According to PBE0-1/3, AgCuCdGeSe2S2 in C2 has a ΔE_mix vs. I-4 AgCuCdGeSe4 and I-4 AgCuCdGeS4 of 5.965 meV atom⁻¹.